Ti2MoAu (P4/mmm), neutral Mo antisite on the Ti site, relative to the pure elements, supercell of 32 atoms
functional: DFT (PBEsol)
ΔEf: 0.96 eV